We ran r2SCAN meta-GGA on the chromium iron silicide CrFe11Si4 (P4mm) (remark: the magnetic order is undecided) and found that its maximum atomic magnetic moment μ_max is 2.80 μ_B, its μ0M is 0.00 T, its spin polarization ratio at the Fermi energy (absolute value) is 0.00 % and its FM stabilisation energy against the most favourable competing order is -10 meV per magnetic atom. We ran r2SCAN meta-GGA on the yttrium nickel silicide YNi2Si2 (I4/mmm) and found that its G-modulus is 79 GPa and its Young's modulus (Y) is 200 GPa. We ran r2SCAN meta-GGA on GaNb(PO4)2(SO4) (Cc) and found that its density ρ is 3.23 g/cc, its energy above the lowest-energy combination of other phases is 23 meV/atom and its energy of cohesion is 5.35 eV/atom. We ran r2SCAN meta-GGA on interstitial H in Pt7Au (Fm-3m) and found that its Eb of one added H atom is -0.37 eV, its relaxation volume Ω_rel of an interstitial hydrogen atom is 4.2 Å3 and its ΔM_tot of the cell on adding one H atom is 0.00 μ_B.